formula	symmetry	system	functional	remark	electron affinity [eV]	experiment
In3P2Sb	Imm2	(010) surface, 13.1 Å film	PBE	-	4.21	-
SnSb2Te4	R-3m	sheet, 2 layers	rVV10	-	4.56	-
SnBiSbTe4	-	freestanding sheet	PBE	-	4.40	-
SiGeN2O	P21	(100) surface, 19.3 Å film	PBE	-	3.93	-
Sr2GaSbO6	I4/m	(100) surface, 11.0 Å film	WC	-	4.91	-
CdTe	-	(110) surface, 9.3 Å film	PBE	-	3.92	CdTe (cubic, F-43m): electron affinity 4.28 eV
TiPdSi2	Pmc2_1	(010) surface, 4.8 Å film	WC	-	4.45	-
Sn2Ge2C	Cm	(010) surface, 7.9 Å film	r2SCAN	-	4.26	-
HfSiC2	R3m	(11-20) surface, 8.2 Å film	HSE06@PBE	-	2.73	-
Zr4N4Cl3Br	-	point defect Br_Cl (q = 0) (site 2 of 2) in a sheet, 36-atom cell	PBEsol	doubtful	4.72	-
ordered SnS1.75Se0.25	Cm	freestanding sheet, 2 layers	PBE+D3(BJ)	doubtful	5.32	-
B2NP	R3m	(11-20) surface, 8.7 Å film	PBE	-	4.60	-
CdSnP2	P3m1	(11-20) surface, 8.3 Å film	PBEsol	-	4.48	CdSnP2 (chalcopyrite, I-42d): electron affinity 4.41 eV
In6Se5S	-	sheet	PW91	doubtful	4.34	-
ordered Ga0.2Al0.8Sb	R3m	(11-20) surface, 4.4 Å film	LDA	-	3.71	-
BiTeI	P3m1	freestanding sheet, 1 layer	revPBE+D3(BJ)	doubtful	3.70	-